Simulation summary

rhombohedral Sn3Sc3Lu (R3c, No. 161) / r2SCAN / E_f: -0.72 eV/atom
rhombohedral TlSbSe2 (R3m, No. 160) / r2SCAN+rVV10 / E_f: -0.37 eV/atom
monoclinic NaTe2O6 (P2, No. 3) / r2SCAN / E_f: -1.19 eV/atom
tetragonal Sr2AtIF2 (P4mm, No. 99) / r2SCAN+rVV10 / E_f: -3.10 eV/atom
hexagonal GaInYb (P6_3mc, No. 186) / BEEF-vdW / E_f: -0.42 eV/atom
rhombohedral La4O5Cl2 (R-3m, No. 166) / r2SCAN+D4 / E_f: -3.58 eV/atom
Ca5Au4Te3 (P-3m1) / r2SCAN+rVV10 / E_f: -1.28 eV/atom
Cs2ZnF4 (Pnma) / r2SCAN / E_f: -2.81 eV/atom